Computed values

Ga2Al5P2As5 in R3m, -3% uniaxial strain along [1-100]
functional: PET-MAD-S 1.6 (machine-learned potential)
energy relative to the unstrained cell: 6.970 meV/atom
uniaxial stress, positive in tension: -3.336 GPa

CoF2 in P42/mnm, +4.5% shear strain between [100] and [001]
functional: MACE-MPA-0 (machine-learned potential)
energy relative to the unstrained cell: 2.176 meV/atom
shear stress: 1.264 GPa